TiW<sub>2</sub>(101) surface in I4/mmm, 11.9 Å slab
functional: hybrid DFT (HSE06)
theoretical band gap: 0.0 eV

Y<sub>2</sub>Pt<sub>3</sub>CuGe<sub>4</sub> in P-4m2, neutral v<sub>Pt</sub> defect (4-fold site), simulation box of 30 atoms
functional: r2SCAN+SOC
density of states within about 0.4 eV of the Fermi level: 0.404 states/eV per atom

In4Se3S in R3m, Sn substituting for In (site 1 of 4), 1 in 16
functional: r2SCAN+D3(BJ)
remark: doubtful: the moment doesn't fit the electron count, so bands are partly filled on this k-mesh
net spin moment of the cell: 0.696 μB
largest spin moment on one atom: 0.097 μB

wurtzstannite copper zinc germanium sulfide, Pb<sub>Cu</sub> defect, 1 in every 8 substituted
functional: r2SCAN+SOC
remark: doubtful: it includes the strain energy of another functional's geometry
substitution energy: 2.2 eV